compound & space group & theory & calculated band gap [eV] \\
\hline
LiCaCuSiS₄ & P3₁, No. 144 & DD-RSH-CAM with spin-orbit coupling & 4.6 \\
CdGeS & Pmn21 & G0W0 with spin-orbit coupling & 1.1 \\